## zinc hexafluorostannate (ZnSnF6) (Pm)
revPBE+D3 results
remark: doubtful: it includes the strain energy of another functional's geometry
formation energy from the elements: -2.36 eV/atom

## ReTiS4 (P-6m2), in the unit cell of TiReSe4
LDA results
total magnetic moment per atom: 0.00 μB/atom

## CoMgO2 (R-3m), under 8 GPa
HSE06 results
largest atomic spin magnetic moment: 2.611 μB

## Bi2ZrTiBr2, two-dimensional (2D) nanosheet
MS2 results
total magnetic moment per atom: 0.09 μB/atom

## GaBiS3 (R3c)
PET-OMAD-S (machine-learned potential) results
lowest optical phonon frequency at Γ (imaginary shown as negative): 52.10 1/cm

## SnSiGe2 (R3m), -0.8% uniaxial deformation along [0001]
GFN1-xTB (tight binding) results
total energy per atom referenced to zero strain: 0.451 meV per atom
axial stress under uniaxial loading (tensile positive): -0.766 GPa

## AlGa2PAs2 (P3m1)
HSEsol results
computed minimum vertical band gap: 1.881 eV

## ZnMgY4S8 (F-43m)
r²SCAN results
volume per atom: 24.1 Å³/atom

## InGaP2 (P3m1), +1.6% biaxial strain in the (0001) plane
PBE results
lowest optical phonon frequency at Γ (imaginary shown as negative): 61.46 1/cm

## Fe2SeTe (P-6m2)
PBEsol results
remark: doubtful
unit-cell parameter c: 4.936 Å

## WSeTe, two-dimensional (2D) nanosheet, biaxially strained in plane by +3%
PBE results
average distance from each atom to its closest neighbor: 2.640 Å
height difference Δz between the highest and lowest atoms: 3.419 Å
smallest first-neighbour distance of tungsten: 2.588 Å
longest W–X distance (X = first-shell neighbor): 2.744 Å

## TiMgB4 (Pmmm)
SevenNet-0 (machine-learned potential) results
lowest optical phonon frequency at Γ (imaginary shown as negative): 214.4 1/cm

## Co3Rh (Pmm2), -1.5% uniaxial deformation along [001]
PBE results
a-axis lattice constant: 2.613 Å
b lattice parameter: 4.134 Å
unit-cell parameter c: 4.362 Å
calculated density: 9.856 g/cc
average distance from each atom to its closest neighbor: 2.505 Å
smallest first-neighbour distance of cobalt: 2.478 Å

## Sn3SSeTe (Cm)
PBE results
calculated density: 5.538 g/cc
average distance from each atom to its closest neighbor: 2.856 Å
a-axis lattice constant: 18.87 Å
b lattice parameter: 4.310 Å
unit-cell parameter c: 4.473 Å
interaxial angle β in the conventional cell: 101.4 degrees

## Ga2NSb (P-4m2)
optB88-vdW results
lowest optical phonon frequency at Γ (imaginary shown as negative): 67.65 1/cm

## Sn2Co3Mn3 (Amm2), -2% biaxial strain parallel to (001)
r²SCAN results
total magnetic moment per atom: 2.01 μB/atom